Computed values

At the transition-state theory on optB88-vdW//r2SCAN+rVV10 level, the reaction Mo(NMe2)4 → C8H23MoN4* + H* (by C-H scission, on the surface's metal atoms; Mo(NMe2)4 = tetrakis(dimethylamido)molybdenum) at a full inhibitor layer of acetic acid (bound by AcOH → C2H3O2* + ½ H2; 5.6 per nm²) on TiN(100) (clean surface) (1.78 nm² surface unit cell, gas-phase pressure of 10 Pa) (remark: not checked against measurements; from a constrained structure, not a true saddle; with estimated vibrations) shows a base-10 logarithm of the reactive sticking coefficient, 250 °C of -36.1.

At the transition-state theory on optB88-vdW//r2SCAN+rVV10 level, the reaction MoOF4 → MoOF3* + F* at a full inhibitor layer of (dimethylamino)trimethylsilane (bound by SiMe3(NMe2) → SiC5H14N* + ½ H2; 2.0 per nm²), less one molecule per cell, on bare Mo(110) (1.54 nm² cell, gas at 10 Pa) (remark: not checked against measurements; an upper limit; with estimated vibrations) shows a base-10 logarithm of the reactive sticking coefficient, 400 °C of 0.0.